First-principles data

1. tetragonal Sr₂CdInBi₄ (No. 119): LDA formation energy -0.49 eV per atom